First-principles data

Q: What does r2SCAN give for Zn15Ni2Y2 (R-3m)?
A: The states at the Fermi level per eV per atom of its element (Y 4d) is 1.19, the states at the Fermi level per eV per atom of its element (Ni 3d) is 0.87 and the states at the Fermi level per eV per atom of its element (Zn 3d) is 0.011.

Q: What does r2SCAN give for Tl2Zn(SO4)2·6H2O (P21/c)?
A: The field gradient Vzz (S) is -0.72 ×10²¹ V/m², the field gradient's asymmetry (S) is 0.69, the quadrupole coupling size (S) is 1.21 MHz and the highest NQR line (S) is 0.651 MHz.